DFT results

α-cristobalite SiO2(101) with 4.9 single silanols per nm², reaction O-InMe2* + MeNH2 → O-InMe(NHMe)* + CH4 (co-reactant's ligand exchange; following O-H* + InMe3 → O-InMe2* + CH4; the grafted In is bonded to one O and one OH of the surface), 1.63 nm² cell / transition-state theory on r2SCAN+rVV10 (remark: this method missed its lab check on barriers) / log_10 k(100 °C) for barrier crossing by the adsorbed reactant (k in s⁻¹): -1.2 / log_10 k(200 °C) for barrier crossing by the adsorbed reactant (k in s⁻¹): 1.7 / log_10 k(300 °C) for barrier crossing by the adsorbed reactant (k in s⁻¹): 3.6 / log_10 k(400 °C) for barrier crossing by the adsorbed reactant (k in s⁻¹): 4.9
hydroxylated HfO$_2$(001) of the monoclinic phase, with 7.6 bridging OH groups per nm², reaction O-H* + O-AlMe2* → (O)2AlMe* + CH4 (later ligand exchange; following O-H* + AlMe3 → O-AlMe2* + CH4; the grafted Al is bonded to two O and one OH of the surface), slab area 1.06 nm² per cell / HSE06-D3(BJ)//r2SCAN+rVV10 (remark: r2SCAN+rVV10 missed its lab check on barriers; other bonds change too) / reverse activation energy relative to the adsorbed products: 1.84 eV